## SnO, sheet, +2.25% uniaxial strain in its plane, at right angles to a shortest lattice vector
DFT (LDA) results
ionization potential: 5.57 eV